DFT results

1. Hf2S5 (space group Pmma): r2SCAN+rVV10 cell volume per atom 21.6 Å3/atom
2. Co4Rh5Pt (space group P-3m1): r2SCAN cell volume per atom 12.9 Å3/atom
3. MgInZrN3 (space group C2/m): r2SCAN cell volume per atom 11.9 Å3/atom
4. NbGe5 (space group P4/mmm): r2SCAN cell volume per atom 19.0 Å3/atom